{"compound": "HfSnO4(100) surface", "space_group": "Cmmm", "system": "slab thickness = 6.7 Å", "method": "LDA", "surface energy [J m⁻²]": 1.1}
{"compound": "MoSi2-type Au2Al(001) surface", "system": "slab thickness = 4.4 Å", "method": "PBE", "remark": "doubtful: it includes the strain energy of another functional's geometry", "surface energy [J m⁻²]": 0.9}
{"compound": "fluorite-type NiSi2(110) surface", "system": "slab thickness = 9.5 Å", "method": "PBE", "remark": "doubtful: it includes the strain energy of another functional's geometry", "surface energy [J m⁻²]": 1.1}
{"compound": "IrCuAl4", "space_group": "I422", "system": "(100) surface, 6.1 Å film", "method": "PBE", "surface energy [J m⁻²]": 1.5}
{"compound": "L10 NiCu", "space_group": "P4/mmm", "system": "(110) surface, 10.6 Å film", "method": "SevenNet-0 (machine-learned potential)", "surface energy [J m⁻²]": 1.7}
{"compound": "Cr2Tl(100) surface", "space_group": "I4/mmm", "system": "slab thickness = 6.1 Å", "method": "vdW-DF-cx", "remark": "doubtful: it includes the strain energy of another functional's geometry", "surface energy [J m⁻²]": 1.3}
{"compound": "Ca2NCl(11-20) surface", "space_group": "R-3m", "system": "slab thickness = 5.4 Å", "method": "PET-MAD-S 1.6 (machine-learned potential)", "surface energy [J m⁻²]": 1.1}
{"compound": "ZrTiNbN3(010) surface", "space_group": "Imm2", "system": "slab thickness = 8.8 Å", "method": "SevenNet-0 (machine-learned potential)", "surface energy [J m⁻²]": 1.0}
{"compound": "CaCo2As2(101) surface", "space_group": "I4/mmm", "system": "slab thickness = 11.0 Å", "method": "PBEsol", "surface energy [J m⁻²]": 1.2}
{"compound": "alpha-WB(110) surface", "space_group": "I41/amd", "system": "slab thickness = 5.6 Å", "method": "PET-OMat-S (machine-learned potential)", "surface energy [J m⁻²]": 2.6}
{"compound": "Ti2VCN2(10-10) surface", "space_group": "P-3m1", "system": "slab thickness = 10.4 Å", "method": "PBE", "remark": "doubtful", "surface energy [J m⁻²]": 2.6}
{"compound": "LuY2Ni3Sb3(11-20) surface", "space_group": "P3m1", "system": "slab thickness = 6.7 Å", "method": "PET-OMat-S+D3(BJ) (machine-learned potential)", "surface energy [J m⁻²]": 1.7}